First-principles data

Formula	Case	Method	Remark	Lower bound on log₁₀(r_TiSi2(001)/r_SiOCH) at 250 °C	Lower bound on log₁₀(r_TiSi2(001)/r_SiOCH) at 350 °C	log10(r_TiSi2(001)/r_SiOCH) upper bound (250 °C)	log10(r_TiSi2(001)/r_SiOCH) upper bound (350 °C)
bare C54-TiSi2(001) versus methylated amorphous SiO2 (a model of SiOCH), with 2.8 Si-CH3 and 1.4 OH per nm²	initial uptake of tricarbonyl(2,3-dimethylbutadiene)ruthenium with no inhibitor, under 10 Pa of precursor	transition-state theory on rev-vdW-DF2//r²SCAN+rVV10 (no better than guessing on published processes)	this method missed its lab check on sticking probabilities; first steps on ideal surfaces, not a film's selectivity; one patch of a glass that a learned potential made; the limits are for a further step that takes 1 s or no time; the slab has a lower form; the slab may have a lower form; this approach missed its lab check on selectivity; uptake on SiOCH may be too low; uptake on TiSi2(001) may be too high	12.6	11.6	15.0	14.0